Simulation summary

We ran r²SCAN shifted to the HSE06 gap on K3Lu(PO4)2 (P-3, trigonal) and found that its refractive index at 589 nm (across c) is 1.63 and its refractive index at 589 nm (along c) is 1.62.
We ran r²SCAN+U on Mn2Sn3O8 (C2/m) and found that its calculated least direct gap is 1.19 eV and its calculated band gap with spin-orbit coupling is 1.19 eV.